DFT results

Cu3Au-type Pt₃Zn, structure optimized with r2SCAN by r²SCAN+SOC → mean Fermi velocity 4.30 ×10⁵ m/s
Ta₃AlC₂ MAX phase, structure optimized with r2SCAN by PBEsol → mean Fermi velocity 4.77 ×10⁵ m/s
Lu₅Ni₂In₄ (#55), r2SCAN cell and atomic positions, with b > a > c by r2SCAN → mean Fermi velocity 4.53 ×10⁵ m/s
La₂H₅ (#141), structure optimized with r2SCAN by HSE06 → mean Fermi velocity 5.56 ×10⁵ m/s
ordered PtCd₀.₅Zn₀.₅ (#123), structure optimized with r2SCAN by r²SCAN+SOC → mean Fermi velocity 11.5 ×10⁵ m/s
α-MoSi2 (I4/mmm), r2SCAN structure by LAK → mean Fermi velocity 6.40 ×10⁵ m/s
Ca3Ni7B2 (R-3m), r2SCAN structure by r2SCAN → mean Fermi velocity 3.74 ×10⁵ m/s
YCoGa5 (P4/mmm), r2SCAN structure by HSE06 → mean Fermi velocity 9.12 ×10⁵ m/s
CaZnPb (#194), structure optimized with r2SCAN by HSE06 → mean Fermi velocity 6.80 ×10⁵ m/s
WPt2 (Immm), r2SCAN structure, axes a < b < c by PBEsol → mean Fermi velocity 6.42 ×10⁵ m/s
Pd₃Pb₂As (#36), r²SCAN geometry, cell setting with c < b < a by r2SCAN → mean Fermi velocity 6.21 ×10⁵ m/s
BaPd₂Bi₂ (#11), after r2SCAN structural relaxation, unit cell with b < a < c by HSE06 (remark: without dispersion, so weakly bound layers or chains may lie too far apart) → mean Fermi velocity 6.79 ×10⁵ m/s